Simulation summary

At the PBEsol level, Pnma NiSi(010) ∥ TaN(0001) (WC-type, Ta-terminated) coincidence interface with As on an Si site (one solute atom per 1.42 nm², matched at 5:19 surface cells, rotated by 7.4°, TaN strained by 3.5% and -3%) (remark: not checked against measurements; an idealized interface, with no sites tried inside the TaN) shows a segregation energy from a substitutional site in bulk NiSi (negative if bound) (most stable site) of -0.28 eV.